Simulation summary

* monoclinic SrGaF5 (C2/c): r2SCAN (remark: doubtful) directional harmonic mean hole mass ⟨1/m_h*⟩⁻¹ 7.139 mₑ
* monoclinic Cu2CdSiS3Se (Cm): r2SCAN directional harmonic mean hole mass ⟨1/m_h*⟩⁻¹ 0.537 mₑ